DFT results

With r²SCAN, we obtain for a Ga atom (neighbours O at 1.82, 1.83 and 1.89 Å; H at 1.59 Å; nearest metal In at 3.19 Å; 1.59 Å from the defect) at an O vacancy holding one H (charge +1; as H on metal; the missing O was bonded to 2 In and 1 Ga; nearest metals Ga at 1.8 Å, In at 2.3 Å, In at 2.4 Å, Ga at 3.3 Å and Zn at 3.4 Å) in low-density a-InGaZnO4 (ρ = 4.75 g/cm³) (remark: such values missed their lab check; a learned potential made the glass) a C_Q (e²qQ/h) of ⁷¹Ga of 12.2 MHz and an electric field gradient asymmetry parameter of 0.34.

Calculations on the gas-phase dissociation GeMe2F2⁻ → GeMe2F + F⁻ with ωB97M-V//ωB97X-D3(BJ) (remark: not checked against measurements; the ion is at best metastable; a dipole-bound anion wouldn't show in this basis) yield a reaction energy for dissociation at 0 K of 2.15 eV.

Calculations on an O atom (bonded to 3 In and 1 Ga; 2.58 Å from the defect) (the higher in coupling of 2 such) at an O vacancy holding one H (charge +1; as H on metal; the missing O was bonded to 2 In and 2 Ga; nearest metals Ga at 2.1 Å, In at 2.2 Å, In at 2.2 Å, Ga at 2.4 Å and In at 3.5 Å) in amorphous In-Ga-Zn oxide (In:Ga:Zn = 3:2:1) with r²SCAN (remark: such values missed their lab check; a learned potential made the glass) yield a ¹⁷O quadrupole coupling C_Q (eQV_zz/h) of 2.96 MHz and an electric field gradient asymmetry parameter of 0.11.

With r²SCAN+rVV10 on r²SCAN geometries, we obtain for an Cu atom inserted into amorphous Si3N4 (charge: +1, configurational average over supercells) (remark: not checked against measurements; a learned potential made the glass; the guest binds to a flaw of the glass in some cells) an energy barrier to migrate 10 Å from the most stable site of 2.58 eV.

With rev-vdW-DF2, we obtain for H2O on a (2×2)-O overlayer at hcp hollows on Ru(0001), θ_O = 1/4 ML (adsorbed as the whole molecule, 0.99 per square nanometre) a shortest O-Ru bond length between adsorbate and surface of 2.25 angstrom.

Calculations on the dissociation of gas-phase RuH(CO)3⁺ into Ru(CO)3⁺ and H with ωB97M-V//ωB97X-D3(BJ) (remark: not checked against measurements) yield a reaction energy for dissociation at 0 K of 2.74 eV.

With scalar-relativistic r²SCAN, we obtain for an isolated pair of neutral Ar and Hg atoms (lowest electronic state found, positive if the Hg end is positive) a net electric dipole at a pair distance of 0.3 Å of 3.66 D, a net electric dipole at a pair distance of 0.35 Å of 3.82 D, a net electric dipole at a pair distance of 0.4 Å of 3.73 D, a net electric dipole at a pair distance of 0.45 Å of 2.33 D, a net electric dipole at a pair distance of 0.5 Å of -0.66 D and a net electric dipole at a pair distance of 0.6 Å of -3.94 D.

With scalar-relativistic CCSD(T), we obtain for an isolated pair of neutral Sn and Tl atoms (lowest electronic state found, head-on collision, by centre-of-mass energy) (remark: not checked against measurements; lacks spin-orbit coupling, which matters here) a minimum internuclear distance at a collision energy of 1 eV of 2.174 angstrom, a minimum internuclear distance at a collision energy of 3 eV of 2.037 angstrom, a minimum internuclear distance at a collision energy of 10 eV of 1.809 angstrom, a minimum internuclear distance at a collision energy of 30 eV of 1.564 angstrom and a minimum internuclear distance at a collision energy of 100 eV of 1.287 angstrom.